Simulation summary

elpasolite-type K2NaGaF6 (Fm-3m)
functional: DFT-PBEsol
magnetization M: 0.00 μB per atom

LiSnN (P63mc, no. 186)
functional: DFT-r2SCAN
density ρ: 4.97 g cm⁻³
energy of cohesion: 3.45 eV per atom

K2AgAuTe2 (P2/m, no. 10)
functional: r²SCAN+rVV10
magnetization M: 0.00 μB per atom

ReAl4 (Im-3m, no. 229)
functional: DFT-r2SCAN
calculated energy gap: 0.00 eV

Sc2Ta4O2Se11 (P-1, no. 2)
functional: DFT-PBEsol
density ρ: 6.62 g cm⁻³

Pt2NiGe (Fmmm, no. 69), element: Ni
functional: DFT-r2SCAN
average screening contribution to the Ni 2p3/2 shift: -0.27 eV

LaMgIr (P-62m, no. 189)
functional: DFT-r2SCAN
calculated energy gap: 0.00 eV

YTh (P4/mmm, no. 123)
functional: DFT-PBEsol
magnetization M: 0.00 μB per atom

Ba2CuAsS (P63/mmc, no. 194)
functional: DFT-r2SCAN
density ρ: 5.24 g cm⁻³
energy relative to the most stable decomposition products: 11 meV/atom
energy of cohesion: 4.26 eV per atom

Zr2PN (P63/mmc, no. 194)
functional: PET-OMAD, Reuss's bound at 300 K (on a structure that the potential relaxed and DFT didn't)
MLIP-predicted bulk modulus (Reuss average) at 300 K: 166 GPa

yttrium dialuminide (YAl2) (Fd-3m, no. 227)
functional: DFT-r2SCAN
formation energy: -0.58 eV per atom
lab value: formation enthalpy -151 kJ/mol (298 K)

Zr2HCl6 (Amm2)
functional: optB86b-vdW
cell volume per atom: 24.2 Å3/atom